HSE06+D3(BJ) run on Hf2TiSSe5 (P3m1), neutral S vacancy, 36-atom cell (remark: doubtful: the k-points may have missed a band edge, or a crossing of bands) finished: theoretical gap between filled and empty levels = 0.039 eV
PBEsol run on tetragonal scandium zirconium titanium phosphide ScZrTi2P2 (I4mm), neutral Ti self-interstitial, periodic cell with 30 atoms finished: density of states within about 0.4 eV of the Fermi level = 0.750 states/eV per atom